Computed values

## wurtzite AlN with Zn on 8.33% of the cation sites and Zr on 8.33% of the cation sites, (0001) film at -1% biaxial strain, one quasi-random Al40Zn4Zr4N48 cell, lowest unconstrained path found for polarization reversal in 48 formula units
r2SCAN+rVV10 results
remark: not checked against measurements
activation barrier for ferroelectric switching: 87.3 meV per formula unit

## 4H-carborundum in P6_3mc, substitutional Sc impurity at the Si site paired with a substitutional vanadium impurity at the Si site, charge-state-specific ground-state geometry
DD-r2SCAN results
remark: its two charges lie on unlike sites or axes; not checked against measurements
transition level ε(+/0) measured from the VBM: 0.23 eV
∂(ε(+1/0) − E_VBM)/∂P: 3 meV/GPa
d(EC − ET)/dp, +1/0 level: 0 meV/GPa

## step cyclo[CH(SiI)CHCHCHCH]* → (C5H5)* + SiI* on Ni/Si-terminated NiSi(010) (axes b < a < c)
r2SCAN+rVV10//rev-vdW-DF2 results
remark: not checked against measurements
energy change of the surface reaction, each species adsorbed on its own: -0.27 eV

## amorphous In-Ga-Zn-O (In:Ga:Zn = 3:2:1), O atom (bonded to 3 In and 1 Ga; 3.94 Å from the defect) at interstitial H (charge -1; as a hydroxyl; nearest metals Ga at 2.4 Å, In at 2.8 Å, Zn at 2.9 Å, Zn at 3.0 Å and Ga at 3.6 Å)
r2SCAN results
remark: such values missed their lab check; a learned potential made the glass; it may ionize in a larger cell; metals trap two of the electrons, and in HSE06 such forms are almost never as stable as charge +1; includes a lasting rearrangement of the glass
C_Q (e²qQ/h) of ¹⁷O: -2.17 MHz
ηQ: 0.19

## Mo(CO)6 adsorbed on chlorinated monoclinic HfO2(-111), with 2.3 terminal Cl and 6.9 bridging Cl per nm², coverage 0.76 per nm², intact
RPA@PBEsol//r2SCAN+rVV10 results
remark: not checked against measurements
E_slab+ads − E_slab − E_ads,free: -0.42 eV

## the gas-phase ion-pair formation e⁻ + IrCp(CO)(thf) → IrCp(CO)⁻ + THF⁺ + e⁻, thf: tetrahydrofuran
B2GP-PLYP-D3(BJ)//ωB97X-D3(BJ) results
remark: not checked against measurements
thermodynamic energy threshold E_thr at 0 K: 8.90 eV

## MoBr3 adsorbed on Si-terminated Mo3Si(110) precovered with 17.7 Si per nm², 1.35 nm² cell
rev-vdW-DF2 results
remark: this method missed its lab check on clean surfaces; the surface itself rearranges; an adsorbed state may be short-lived; the search may have missed a lower arrangement of the layer
chemisorption or physisorption energy (negative if bound): -4.37 eV
weakening of adsorption relative to the clean surface (positive if weaker): 0.26 eV

## amorphous Ga-Zn oxide (Ga:Zn = 1:2), O atom (bonded to 1 Ga and 2 Zn; 2.45 Å from the defect) at interstitial H (charge -1; as a hydroxyl; nearest metals Zn at 2.2 Å, Zn at 2.4 Å, Zn at 2.4 Å, Zn at 2.4 Å and Zn at 2.7 Å)
r2SCAN results
remark: not checked against measurements; a learned potential made the glass; metals trap two of the electrons, and in HSE06 such forms are almost never as stable as charge +1; includes a lasting rearrangement of the glass; without the cell's charged background, about 0.2 eV higher per unit of positive charge; with the core hole its sign may differ
O 1s binding energy shift in the initial-state approximation, relative to the O mean in the pristine film: -0.17 eV
initial-state ΔBE(O 1s) vs. the same atom without the defect: 0.21 eV

## fluorinated MgO(111), with 13.1 bridging F per nm², recoil ejection of Mg from the surface, outward kick perpendicular to the surface on the Mg atom (3 Mg-O plus 3 Mg-F surface bonds, 0.96 Å below the top atom), 0.91 nm² supercell at 0 K
r2SCAN molecular dynamics results
remark: not checked against measurements; it probably has to squeeze past another atom; from the kinematics of one elastic head-on hit from behind, so not a sputtering threshold
minimum He ion energy needed to transfer the threshold recoil energy: 32.9 eV
minimum Ne ion energy needed to transfer the threshold recoil energy: 16.1 eV
minimum Ar ion energy needed to transfer the threshold recoil energy: 17.0 eV
minimum Kr ion energy needed to transfer the threshold recoil energy: 22.9 eV
minimum Xe ion energy needed to transfer the threshold recoil energy: 30.3 eV
electron beam energy at the knock-on threshold: 154 keV

## the reaction SiFI3* → SiI3* + F* on Si-terminated ZrSi2(021) (axes c < a < b)
RPBE//rev-vdW-DF2 results
remark: the path may rise further; only an estimate, as no saddle converged; further bonds break past the saddle
ETS relative to the gas-phase reactant: 0.25 eV

## one HF molecule on freestanding 1H-MoS2 monolayer with a one-ring vacancy cluster of three Mo and three S atomic columns, dissociated, with chemical bonding to the sheet
HSE06-D3(BJ) on r2SCAN+rVV10 geometries results
remark: one such state, which may not be the lowest
M_tot (spin): 2 Bohr magnetons
largest antiparallel atomic moment, magnitude in the PAW sphere: 0.26 Bohr magnetons
largest absolute atomic moment inside the PAW augmentation sphere: 1.04 Bohr magnetons
calculated electronic bandgap at the Gamma point (periodic sheet, 72 atoms): 0.62 eV

## transition state of the gas-phase protolysis MoO2(acac)2 + CH3OH → MoO2(CH3O)(acac) + Hacac, singlet path; Hacac: acetylacetone (enol), acac: acetylacetonate
ωB97X-D3(BJ) results
r_Mo–O (breaking bond): 2.15 Å
Mayer bond index of the breaking Mo···O bond: 0.38
r_H–O (breaking bond): 1.18 Å
Mayer bond index of the breaking H···O bond: 0.52
d(Mo–O) of the forming bond: 2.02 Å
MBO of the forming Mo–O bond: 0.59

## Si-H bond oxidation by H2O2 in aqueous solution (Si cluster model SiH(SiH3)2-H), microsolvated by 6 additional H2O, c(etchant) = 1 mol/L, oxidation in multiple steps
PBE0-D3(BJ)/SMD//B3LYP-D4 results
remark: this method missed its lab check; the change with temperature is unreliable
log10 of the pseudo-first-order Eyring rate constant per bond in s⁻¹ at 80 °C and 1 mol/L etchant: -8.1

## rhombohedral bismuth triselenide in R-3m, C interstitial
r2SCAN+rVV10 with HSE06 band edges results
remark: a lower state may be missing; this method missed its lab check
highest thermodynamically stable charge state: 4 e

## the gas-phase protolysis MoCl2I2 + HI → MoClI3 + HCl
ωB97X-D3(BJ) results
ΔS‡(298 K, 1 bar) from separated reactants on the triplet surface: -150.8 J/(mol K)
ZPE(TS) − ZPE(separated reactants) for the triplet channel: 0.8 kJ/mol

## Si-C bond rupture in the Si(OH)3-CH2F model cluster by F⁻(aq), representing a pristine or plasma-processed low-k film, with 3 extra explicit water molecules and 1 M etchant, via an associative route
r2SCAN-D4/SMD//B3LYP-D4 results
remark: this method missed its lab check; the change with temperature is unreliable
log10 of the pseudo-first-order Eyring rate constant per bond in s⁻¹ at 80 °C and 1 mol/L etchant: -6.8